| compound | space group | case | method | remark | result |
|---|---|---|---|---|---|
| monoclinic MoW₂Si₄Ge₂ | C2 | (001)-plane biaxial strain: -3.6% | DFT (LDA) | - | E_strain 51.53 meV per atom; mean biaxial stress (tension positive) -18.09 GPa |
| rhombohedral Ga₂NP | R3m | under 12 GPa pressure | DFT (LDA) | - | density of states N(E) averaged over approximately EF ± 0.2 eV 0.072 states/eV per atom |
| PdPt2Ni | Pmmm | - | optB88-vdW | - | volume per atom 14.5 Å^3/atom |
| monoclinic SnAl₂Ga₂O₈ | C2/m | (001)-plane biaxial strain: -1% | DFT-PBEsol | doubtful | reciprocal of the direction-averaged inverse hole effective mass 2.696 mₑ |